DFT results

When a superlattice of alternating (110) layers of perovskite BaTiO<sub>3</sub> and BaSnO<sub>3</sub> (3 and 1 cation planes in turn, stress-free) is calculated with r2SCAN+rVV10 (remark: not checked against measurements), the ΔE<sub>f</sub> w.r.t. 0.75 BaTiO<sub>3</sub> + 0.25 BaSnO<sub>3</sub> (both perovskite) is 0.6 meV per formula unit.